Computed values

## hafnium diboride (P6/mmm), Al_i migration
r2SCAN results
local magnetic moment on Al in the most stable configuration: 0 Bohr magnetons
defect relaxation volume in the ground state: 24.1 Å³
closest Al-B contact in the lowest-energy structure: 2.02 Å
closest Al-Hf contact in the lowest-energy structure: 2.60 Å